When Ni12Zn3Al (space group P4/mmm) is calculated with DFT (r2SCAN), the total magnetic moment per atom is 0.33 μ_B/atom.